Simulation summary

- gaseous BCpCl2, name: dichloro(cyclopentadienyl)borane: binary-encounter-Bethe (BEB) theory on Hartree-Fock orbitals with an ωB97M-V threshold (remark: not checked against measurements) σ_max (total electron-impact ionization) 18.1 Å², electron energy at the ionization cross section maximum 74 eV
- diffusion of the W self-interstitial along the (112)[1-10] symmetric tilt grain boundary in C11b WSi2: GGA-PBEsol (remark: not checked against measurements; a path might leave an antisite behind) diffusion barrier along [1-10] 2.26 eV
- a-SiO2 (4.1 OH/nm²), trichloro(cyclopentadienyl)hafnium adsorbed on a full inhibitor layer of acetic acid (bound by AcOH + OH* → C2H3O2* + H2O; 3.4 per nm²), less one molecule per cell,, 1.45 nm² cell, gas at 10 Pa: transition-state theory on rev-vdW-DF2//r2SCAN+rVV10 (remark: not checked against measurements; one patch of a glass that a learned potential made; the slab has a lower form; with estimated vibrations) lg θ_eq for molecular adsorption at 250 °C, with no reactions considered -6.6
- GaMe2(OiPr) adsorbed on bare Cu(111), coverage 0.67 per nm², intact: r2SCAN+rVV10 (remark: this method missed its lab check; counts from the monomer, though the vapour can be largely dimers) adsorption energy, defined as E(adsorbate/surface) − E(surface) − E(free adsorbate) -1.66 eV
- 1T-HfS2 monolayer, free-standing, with adjacent upper-face and lower-face S vacancies at minimum separation and one Ta atom, at the transition state for passing through: r2SCAN+rVV10 out-of-plane distance from the centre plane of the sheet 0.01 Å, QTAIM charge of Ta 0.04 e, minimum Ta–S distance 2.46 Å, minimum Ta–Hf distance 2.56 Å, E_def(sheet) 1.98 eV
- amorphous indium gallium zinc oxide with an atomic ratio of In:Ga:Zn = 2:1:2, Zn atom (bonded to 6 O; to 5 O without the defect; 3.66 Å from the defect) at an O vacancy (charge 0; the missing O was bonded to 1 In and 2 Ga; nearest metals Ga at 1.2 Å, In at 1.9 Å, Ga at 2.1 Å, Ga at 3.3 Å and Zn at 3.4 Å): HSE06 on r2SCAN geometries (remark: such values missed their lab check; a learned potential made the glass; it may ionize in a larger cell) ⁶⁷Zn quadrupolar coupling constant C_Q 17.4 MHz
- BH2N(C(CH3)(NCH3))(CH3)* → BHN(C(CH3)(NCH3))(CH3)* + H* on the Rh(111) surface: optB88-vdW//rev-vdW-DF2 (remark: the same calculation in rev-vdW-DF2 missed its lab check) activation barrier relative to the adsorbed reactant 0.03 eV, E_a,app (from the gas-phase reactant) -2.67 eV
- WOBr adsorbed on W(110): detailed balance with unit sticking on r2SCAN+rVV10//rev-vdW-DF2 (remark: the same calculation in rev-vdW-DF2 missed its lab check on binding energies) lg(k_des/s⁻¹) at T = 200 °C -53.3, lg(k_des/s⁻¹) at T = 300 °C -40.7, lg(k_des/s⁻¹) at T = 400 °C -31.9
- amorphous In-Zn oxide (In:Zn = 1:3), Zn atom (bonded to 4 O; 2.63 Å from the defect) at interstitial H (charge +1; as a hydroxyl; nearest metals Zn at 2.3 Å, Zn at 2.4 Å, Zn at 2.4 Å, Zn at 2.6 Å and Zn at 2.6 Å): r²SCAN (remark: such values missed their lab check; a learned potential made the glass) ⁶⁷Zn quadrupolar coupling constant C_Q 10.7 MHz, η (EFG) 0.67
- Cu2O (space group Pn-3m, cubic), Cr at an interstitial site: HSE (remark: a lower state may be missing; the guest may have taken a host atom's site; this method missed its lab check on levels) no-phonon line energy for hole trapping by the defect in charge state 0 1.32 eV, E_rel (h⁺ capture at q = 0) 0.37 eV, ⟨ħω⟩ (h⁺ capture, initial q = 0) 26 meV, classical barrier ΔE_b for non-radiative hole capture in the 0 charge state 0.62 eV, emission peak energy for radiative hole capture in charge state 0 0.96 eV, emission FWHM at 300 K for hole capture in charge state 0 0.34 eV
- Ni2Si (space group Pnma), (001) surface, outer planes as cut: Si/Ni/Ni/Si at depths of 0.0/0.4/1.2/1.6 Å, axes: 5.0 × 3.7 × 7.0 Å: RPBE//rev-vdW-DF2 (remark: not checked against measurements) work function φ 4.75 eV; vs experimental value: Ni2Si (Pnma): work function = 4.94 eV
- cation-codoped polar orthorhombic Hf0.5Zr0.5O2 containing Sc (12.5% of cation sites) and Ta (12.5% of cation sites), stress-free, one quasi-random Hf12Zr12Sc4Ta4O64 cell: r2SCAN+rVV10 (remark: not checked against measurements) VRH bulk modulus 210 GPa, shear modulus G (VRH) 113 GPa
- cyclo[CH2CH2CH2CH2CH2]* on Mo(110): detailed balance with unit sticking on r2SCAN+rVV10//rev-vdW-DF2 (remark: the same calculation in rev-vdW-DF2 missed its lab check on binding energies) lg(k_des/s⁻¹) at T = 200 °C 9.0, lg(k_des/s⁻¹) at T = 300 °C 10.2, lg(k_des/s⁻¹) at T = 400 °C 11.0
- polar o-ZrO2 with 12.5% of the cations replaced by Gd and 3.12% of the O sites left vacant as compensation, stress-free, one quasi-random Zr28Gd4O62 cell, single domain, axis 1 the long one and 3 along the polarization as counted from fluorite: LDA (remark: not checked against measurements; a more distorted form of the stress-free polar phase is lower) stiffness coefficient C44 64 GPa, stiffness coefficient C55 65 GPa, stiffness coefficient C66 97 GPa
- interstitial O in amorphous Ga-Zn oxide (Ga:Zn = 1:1), at a site where it rests at charge 0 as a peroxide ion, with O bonded to Ga at 1.98 Å, Zn at 2.15 Å, and O bonded to Ga at 1.92 Å, Zn at 1.98 Å, Zn at 2.15 Å: r²SCAN (remark: a learned potential made the glass; not checked against measurements, and a related check on crystals missed; a single hole may be bound too weakly; one site in one model) defect correlation energy U_eff -0.15 eV
- gas-phase reaction BH2Et → BH2 + Et: PBE0-D3(BJ) d(B-C) to the leaving ligand in the reactant 1.548 Å, total bond order to the leaving ligand (Wiberg-Mayer analysis) 1.08, compliance-based force constant of the bond that breaks 377 N/m, net Bader charge on the leaving group in the reactant -0.65 e, electronic dissociation energy to unrelaxed fragments 483 kJ mol⁻¹